Computed values

PtSeO3 in C2/m by r²SCAN+rVV10 → layer thickness between outermost nuclei 4.50 Å, layer spacing in the crystal 6.17 Å, shortest contact between layers 3.05 Å